First-principles data

Compound & Symmetry & Case & Method & Result \\
\hline
Y$_{2}$O$_{2}$Se & #164 & at a temperature of 300 K & r²SCAN & phononic part of the thermal conductivity for heat flow along the crystallographic a axis 16 W/m·K; b-direction phonon thermal conductivity k$_{ph}$ 16 W/m·K; κ$_{lat}$ (c axis) 14 W/m·K \\
cubanite (CuFe$_{2}$S$_{3}$) & #62 & at a temperature of 300 K & r²SCAN & lattice contribution to the thermal conductivity 6.6 W/m·K; isotope-pure lattice thermal conductivity (LTC) 6.7 W/m·K; phonon thermal conductivity for a grain size of 100 nm 3.2 W/m·K; lattice thermal diffusivity 3.3 mm²/s; volumetric specific heat at constant volume 2.02 MJ/(m³ K); mode-heat-capacity-weighted average anharmonic linewidth as a percentage of frequency 2.1 \\
Sr2AgAuO4 & C2/m & at 600 K & r²SCAN & phononic part of the thermal conductivity for heat flow along the crystallographic a axis 3.6 W/m·K; b-direction phonon thermal conductivity k$_{ph}$ 2.7 W/m·K; κ$_{lat}$ (c axis) 2.4 W/m·K \\
SnSiS$_{3}$ & #14 & at a temperature of 300 K & r2SCAN+rVV10 & lattice contribution to the thermal conductivity 1.3 W/m·K; isotope-pure lattice thermal conductivity (LTC) 1.3 W/m·K; phonon thermal conductivity for a grain size of 100 nm 0.97 W/m·K; lattice thermal diffusivity 0.88 mm²/s; volumetric specific heat at constant volume 1.49 MJ/(m³ K); mode-heat-capacity-weighted average anharmonic linewidth as a percentage of frequency 3.2 \\